Calculated properties

crystal; symmetry; case; method; result
orthorhombic Ca2HfS4(010); No. 65; terminated by a half layer of HfS2, with S beneath; DFT-r2SCAN; "outward relaxation of surface Hf atoms relative to the slab center -0.32 Å; outward relaxation of surface S atoms relative to the slab center -0.01 Å"
Ag4SiO4; P42/n; (111) surface, ending in O over Ag; DFT-r2SCAN; outward relaxation of surface O atoms relative to the slab center -0.24 Å
tetragonal KNaNdNbO5(001); No. 129; terminated by a half layer of K, with O beneath; DFT-r2SCAN; outward relaxation of surface K atoms relative to the slab center -0.40 Å
Sr2Ir5B4; Fmmm; (001) surface, ending in half a plane of Ir over Sr; DFT-r2SCAN; outward relaxation of surface Ir atoms relative to the slab center -0.14 Å
trigonal GdAl2Si2(0001); No. 164; Al-terminated, with Si beneath; DFT-r2SCAN; outward relaxation of surface Al atoms relative to the slab center -0.11 Å
monoclinic YMgAu4(11-2); No. 12; YMgAu4-terminated, with YMgAu4 beneath; DFT-r2SCAN; "outward relaxation of surface Au atoms relative to the slab center -0.04 Å; outward relaxation of surface Y atoms relative to the slab center 0.04 Å; outward relaxation of surface Mg atoms relative to the slab center -0.06 Å"
monoclinic Sr2PtIn2(20-1); No. 12; Sr-terminated, with Sr and In beneath; DFT-r2SCAN; outward relaxation of surface Sr atoms relative to the slab center -0.21 Å
hexagonal ZrMn6Ge6(10-11); No. 191; terminated by 2 Ge, with 3 Mn beneath; DFT-r2SCAN; outward relaxation of surface Ge atoms relative to the slab center -0.02 Å
beta-CrPO4(001); No. 63; terminated by a half layer of Cr, with O beneath; r²SCAN+U; outward relaxation of surface Cr atoms relative to the slab center -0.39 Å
monoclinic MnNbS5(101); No. 11; S-terminated, with S, S and S beneath; r²SCAN+rVV10; outward relaxation of surface S atoms relative to the slab center 0.14 Å
monoclinic C7H3AgN2O6(010); No. 14; O-terminated, with ON beneath; r²SCAN+rVV10; outward relaxation of surface O atoms relative to the slab center 0.17 Å
orthorhombic Nb2Si(210); No. 62; Si-terminated, with Nb beneath; DFT-r2SCAN; outward relaxation of surface Si atoms relative to the slab center 0.03 Å